Simulation summary

## diamond cubic Si (Fd-3m), Sb on Si's site next to interstitial C, charge +2, spin 1/2, about Cs symmetry, nucleus: Si with 4 Si at 2.33 to 2.36 Å, 3.36 Å from the atom with the most spin, mean of 2 alike
r2SCAN on HSE06 geometries results
spin density integrated over the atom's Voronoi cell: 0.035 electrons